DFT results

1. Al4 Co1 La1 Si2 (space group P4/mmm): r2SCAN interband ε2 (3 eV) 19, interband ε2 (5 eV) 10